VTiTaGe3 [Imm2] (at 5 GPa) was studied in MACE-MPA-0 (machine-learned potential), where its average volume per atom equals 16.2 Å³/atom.
rhombohedral Ca4NiSe6 [No. 167] was studied in PBEsol, where its average volume per atom equals 23.2 Å³/atom.